DFT results

According to PBE, Ca2ZnBi2 (Ibam) has a DOS within ~0.2 eV of E_F of 0.099 states/eV per atom.
According to PBE, MoAg (#65) (-1% isotropic strain within the (100) plane) has a DOS within ~0.2 eV of E_F of 0.725 states/eV per atom, a Fermi velocity averaged over the Fermi surface of 5.462 10⁵ m/s and an E_strain of 0.527 meV/atom.
According to rev-vdW-DF2, MoVP2I2 (P-6m2) has a DOS within ~0.2 eV of E_F of 0.898 states/eV per atom, a degree of spin polarisation around E_F of 56.66 % and a highest spin moment of any atom of 1.486 μ_B.
At the r2SCAN level, Nb2W3C2N3 (#187) shows a DOS within ~0.2 eV of E_F of 0.233 states/eV per atom.
According to PW91, Ba2TiTaO6 (P4/mmm) has a DOS within ~0.2 eV of E_F of 0.230 states/eV per atom.
At the PBE level, RuNiCu2 (#160) shows a DOS within ~0.2 eV of E_F of 0.996 states/eV per atom, a Fermi velocity averaged over the Fermi surface of 3.250 10⁵ m/s, an unscreened plasma energy averaged over polarisation directions of 5.547 eV, an unscreened plasma energy in the basal plane of 5.881 eV, a c-axis Drude plasma frequency of 4.812 eV and a mean ρ_0 × λ over crystal directions of 7.448 10⁻¹⁶ Ω m².
According to PBE+D3(BJ), NbAs2 (#139) has a DOS within ~0.2 eV of E_F of 0.460 states/eV per atom.
At the WC level, GeBiGaTe4 (#119) shows a DOS within ~0.2 eV of E_F of 0.555 states/eV per atom.
At the PBEsol level, LuYOsMg (#216) (uniaxial strain ε = -0.8% along [110]) shows a DOS within ~0.2 eV of E_F of 0.592 states/eV per atom, a Fermi velocity averaged over the Fermi surface of 4.606 10⁵ m/s, an E_strain of 0.317 meV/atom and a uniaxial tensile stress (negative in compression) of -0.630 GPa.
At the r²SCAN+rVV10 level, GdYO2 (R3m) (+2% biaxial strain in the (0001) plane) (remark: doubtful) shows a DOS within ~0.2 eV of E_F of 0.876 states/eV per atom and a degree of spin polarisation around E_F of 0.12 %.
At the PBEsol level, NiSi (#225) shows a DOS within ~0.2 eV of E_F of 0.568 states/eV per atom, a Fermi velocity averaged over the Fermi surface of 8.158 10⁵ m/s and an E − E(Pmmn) of 511.5 meV/atom.
According to LAK, HfTa2C2Si (#164) has a DOS within ~0.2 eV of E_F of 0.544 states/eV per atom.